DFT results

MoReS8V2, ultrathin sheet, +4.5% in-plane uniaxial strain perpendicular to the shortest lattice vector, other dimensions fixed by PBE → computed energy gap 0.00 eV